Computed values

[HSE06] (100)-oriented BaGa surface in I4/mmm, thickness t = 3.7 Å (remark: doubtful: it includes the strain energy of another functional's geometry): specific surface energy = 0.7 J/m^2
[PBEsol] GaPt₂Sc₂, (100)-oriented film, thickness: approx. 8 Å, indexing: ordered cell, substitution: Sn for outermost Ga: DOS within ~0.2 eV of E_F = 0.585 states/eV per atom